Calculated properties

Crystal & Symmetry & Theory & Cohesive energy E$_c$ including the spin-orbit interaction [eV per atom] \\
\hline
LiTa$_3$O$_8$ & P2$_1$/c & r2SCAN & 6.94 \\